DFT results

r2SCAN gives KNb4O6 (P4/mmm) a formation energy of -2.48 eV atom⁻¹.
r2SCAN gives Ca2Ge3 (P4/mbm) a formation energy of -0.54 eV atom⁻¹.
r2SCAN predicts that Ca2PtCd (Fm-3m) has a formation energy of -0.60 eV atom⁻¹.
r2SCAN gives HoCuS2 (Pnma) a formation energy of -1.61 eV atom⁻¹.
r2SCAN gives Ti3Ni4P4 (Pm) a formation energy of -1.02 eV atom⁻¹.
Experiment gives Na2WO4 (cubic, Fd-3m) a formation enthalpy of -1541.8 kJ/mol (298 K). r2SCAN predicts that Na2WO4 (C2/c) has a formation energy of -2.28 eV atom⁻¹.
r2SCAN+rVV10 predicts that Ga2As2Te5 (P-3m1) has a formation energy of -0.17 eV atom⁻¹.
r2SCAN+rVV10 gives HgIn (P-3m1) a formation energy of 0.00 eV atom⁻¹.
r2SCAN predicts that Hf2ZnN (Cmcm) has a formation energy of -1.09 eV atom⁻¹.
r2SCAN gives LuZnGa3 (I-4m2) a formation energy of -0.34 eV atom⁻¹.
r2SCAN predicts that NaAlSi2 (I-42d) has a formation energy of -0.01 eV atom⁻¹.
r2SCAN predicts that Na2Li4Br3Cl3 (Cm) has a formation energy of -1.89 eV atom⁻¹.